Simulation summary

Task: estimate the DFT-LDA result for Pca2₁ ZrO$_{2}$ with Gd on 12.5% and Ta on 12.5% of the cation sites (stress-free, Zr$_{24}$Gd$_{4}$Ta$_{4}$O$_{64}$ SQS supercell, one configuration) (remark: not checked against measurements; uncertain, as one strain is very soft).
Answer: Hill-averaged bulk modulus 211 GPa and Hill-averaged shear modulus 102 GPa

Task: estimate the DFT (r2SCAN) result for CoSi$_{2}$ (Fm$\bar{3}$m, cubic) (CaF2-type, under uniaxial tensile stress along [111]).
Answer: dilatation at 1% applied strain in tension 0.4 %, dilatation at 2.5% applied strain in tension 1.1 %, dilatation at 5% applied strain in tension 2.1 %, dilatation at 7.5% applied strain in tension 2.8 % and dilatation at 8.8% applied strain in tension 3.1 %

Q: What does r2SCAN ΔSCF on r2SCAN+rVV10 geometries give for an O atom (bonded to H and O, and to Zn of the surface; donating an H bond to O) of intact adsorbed H2O2 on pristine am-InGaZnO$_{4}$ surface (areal coverage of 0.86 per square nanometer) (remark: not checked against measurements; one small patch, and a learned potential made the glass; at best metastable, as a reacted form is lower; less sure, as electrons probably drifted into a level that the hole pulls down)?
A: The shift in oxygen 1s binding energy from that of oxygen bonded to hydrogen and oxygen in H$_{2}$O$_{2}$ vapor is -1.38 eV and the final-state (screening) part of the O 1s shift (relative to O bonded to H and O in gaseous H2O2) is -2.48 eV.

Q: What does PBE0-D3(BJ)/SMD//B3LYP-D4 give for the aqueous Hf(OH)$_{3}$-OHf(OH)$_{3}$ + HF$_{2}$⁻ reaction (Hf–O cleavage, HfO$_{2}$ cluster model) (no further explicit waters, etchant at 1 mol/L, a path on which the metal first binds the new group) (remark: this method missed its lab check; includes the metal's uptake of water; the metal may hold too few waters; with so few waters the separated reactants lie too high, so the etchant seems too reactive; forms with a further bridge, which can be much lower, were left out)?
A: The relative Gibbs energy of the post-reaction complex (25 °C, separated reactants as zero) is -62.2 kJ/mol.

Q: What does rev-vdW-DF2//r2SCAN+rVV10 give for Cl adsorbed on clean AlN(10$\bar{1}$0), coverage 6.5 nm⁻² (0.93 nm² supercell) (remark: a rebuilt layer, which a real surface needn't reach)?
A: The change in the vacuum level from the unmodified surface, with potentials aligned deep in the slab is 1.52 eV.

Q: What does optB88-vdW//rev-vdW-DF2 give for NH$_{2}$* on Ir(111) at an acac precoverage of 1.9 nm⁻² (1.61 nm² cell, acac: acetylacetonate) (remark: the same calculation in rev-vdW-DF2 missed its lab check on clean surfaces; the clean surface's cell may differ in width)?
A: The change in adsorption energy relative to the clean surface (positive = weaker binding) is 0.12 eV.

Task: estimate the rev-vdW-DF2//r2SCAN+rVV10 result for the etch step (*N)2(*NH)SiF + H2(g) → (*N)2SiHF···*NH2 (H2 adding across the Si-N back bond (to *NH)) on NH$_{2}$/NH-terminated β-Si$_{3}$N$_{4}$(0001) (6.0 and 6.0 nm⁻², respectively) (1.50 nm² supercell) (remark: not checked against measurements).
Answer: pre-reaction adsorption energy, negative for a bound state -0.03 eV and reaction energy ΔE$_{r}$ from the isolated reactants to the product 1.70 eV

Q: What does r2SCAN + spin-orbit coupling + Boltzmann transport with a constant relaxation time give for SrBi$_{3}$ (Pm$\bar{3}$m, cubic) (structure optimized with r2SCAN) (remark: the same calculation in r2SCAN missed its lab check on Hall coefficients for a constant mean free path; without dispersion, so weakly bound layers or chains may lie too far apart)?
A: The ordinary R$_{H}$ (295 K, B → 0) is 2.84 ×10⁻¹⁰ m³/C.

Task: estimate the ωB97X-D3(BJ) result for gaseous MoH4⁻ (quartet, anion of: molybdenum tetrahydride).
Answer: minimum center–ligand bond length r(Mo–H) 1.773 angstrom, longest Mo(center)–H(ligand) distance 1.784 angstrom, smallest H–Mo–H valence angle 85 deg and largest H–Mo–H bond angle 125 deg

Task: estimate the scalar-relativistic Hartree-Fock result for an isolated pair of neutral Ne and Tc atoms (lowest electronic state found, classical scattering by the repulsive part of the potential, by centre-of-mass energy) (remark: not checked against measurements).
Answer: transport cross section at 100 eV 3.20 Å², transport cross section at 300 eV 1.79 Å², transport cross section at 1000 eV 0.909 Å² and transport cross section at 3000 eV 0.424 Å²

Task: estimate the r2SCAN+rVV10 result for the band of the bend of OH bonded to Si (mixed with the motion of the slab's own bonds; Si-O stretch of OH bonded to Si; 2 modes per cell) at the reacting site before the step O-H* + SiH2I2 → O-SiH2I* + HI on α-cristobalite SiO2(101) with 4.9 single silanols per nm² (1.6 nm² cell) (remark: not checked against measurements).
Answer: surface-normal component of the infrared intensity per cell 2.3 km/mol

Task: estimate the LAK on r2SCAN geometries result for the 12 Zn atoms in a-GaZnO (Ga:Zn = 5:1) (no defects, quench #2) (remark: such values missed their lab check; a learned potential made the glass).
Answer: mean absolute ⁶⁷Zn NQCC (C_Q) over all Zn nuclei 23.5 MHz, average absolute nuclear quadrupole coupling constant (C_Q) of ⁶⁷Zn for the 8 sites with 4-fold oxygen coordination 25.7 MHz and average absolute nuclear quadrupole coupling constant (C_Q) of ⁶⁷Zn for the 4 sites with 5-fold oxygen coordination 19.0 MHz

Task: estimate the r2SCAN+rVV10//rev-vdW-DF2 result for AlH$_{3}$I/γ-TiAl(110) (Al-terminated) (remark: the same calculation in rev-vdW-DF2 missed its lab check; a bond is so stretched that an adsorbate may be little more than its pieces; the slab's lower magnetic state isn't used).
Answer: formation energy w.r.t. Al(s) + HI(g) + H$_{2}$(g) -2.80 eV

Task: estimate the HSE06 ΔSCF on r2SCAN+rVV10 geometries result for a surface F atom (bonded to 2 Al; 2.4 Å below the adsorbate-free surface's top heavy atom) beside reacted BCl3 (split into BCl2 (on O) and Cl (on Al)) on amorphous Al2O3 with 7.2 F per nm² (coverage 0.90 per nm²) (remark: its lab check passed, but had no case like this; one small patch, and a learned potential made the glass; the surface is metastable, as it has a lower form; other products may be lower).
Answer: F 1s BE (vs. E$_{vac}$ of the adsorbate-free surface, one-point calibration to experiment) 692.93 eV

Q: What does B2GP-PLYP-D3(BJ)//ωB97X-D3(BJ) give for the gas-phase dissociative electron attachment e⁻ + SiMe2(nBu) → SiMe(nBu) + CH3⁻ (remark: not checked against measurements)?
A: The thermodynamic threshold energy at 0 K is 2.76 eV.

Task: estimate the PW6B95-D3(BJ)//ωB97X-D3(BJ) result for the gas-phase oxidative addition CoCp(CO) + SiH4 → CoH(SiH3)Cp(CO) (remark: the same calculation in ωB97M-V missed its lab check on transition metals' reaction enthalpies).
Answer: enthalpy of reaction at 298 K -54.3 kJ/mol